Simulation summary

| Crystal | Case | Method | Remark | Lowest-energy charge state over the entire In0.5Ga0.5As bandgap [e] |
|---|---|---|---|---|
| As vacancy close to the interface between Al2O3 and the cation-terminated (001) surface of In0.5Ga0.5As | site bound to 2 Ga and 2 In in In0.5Ga0.5As, 7.9 Å from interface 2, where its lower cation-terminated (001) face meets Al2O3 | HISS | one site in one model; shallow levels aren't counted | 1 |